Calculations on a (0001)-oriented surface of BaPtSb (space group P63/mmc) with r²SCAN yield a surface formation energy of 0.84 J/m². Calculations on a (001)-oriented surface of STa4 (space group P4/nmm) with optB88-vdW yield a surface formation energy of 0.31 J/m². Calculations on a (010)-oriented surface of Mg2O5Te (space group Cmcm) with r²SCAN yield a surface formation energy of 0.90 J/m². Calculations on a (100)-oriented surface of Al2Ca4O11Si2 (space group C2) with r²SCAN yield a surface formation energy of 1.44 J/m².